Computed values

formula  symmetry  system  theory  remark  surface energy [J/m2]
SiSe2 (silicon(IV) selenide)  Pna2_1, #33  (010)-oriented surface  r2SCAN  -  0.49
BeGaB3O7  C2/m  (010) surface  r2SCAN  -  1.15
AcI3 (actinium(III) iodide)  P6_3/m, #176  (11-20)-oriented surface  r2SCAN  -  0.10
B2 LuIr  -  (221)-oriented surface  r2SCAN  -  2.01
VRu2Ir  Cmcm, #63  (041)-oriented surface  r2SCAN  -  2.85
LaCuOI2  P21/m  (10-3) surface  r2SCAN  -  0.34
ordered Ge0.75Si0.25  P3m1, #156  (11-22)-oriented surface  r2SCAN+rVV10  -  1.39
BaPtIn2  Cmcm, #63  (010)-oriented surface  r2SCAN  -  0.61
SrSn2Bi  R-3m, #166  (0001)-oriented surface  r2SCAN+rVV10  -  0.53
Cs2CaCl4  Pnma  (010) surface  r2SCAN  -  0.11
Sc2InN  P6_3/mmc, #194  (10-12)-oriented surface  r2SCAN  -  1.42
Sc2GeO5  P-1  (010) surface  r2SCAN  -  1.01
Cs2AgVS4  Fddd  (001) surface  r2SCAN  -  0.10
Zn2BeWN4  I-4  (123) surface  r2SCAN  may be polar  1.76
TiTaAuN  P-3m1, #164  (0001)-oriented surface  r2SCAN  -  1.05
ThCu4Au  F-43m, #216  (110)-oriented surface  r2SCAN  -  1.70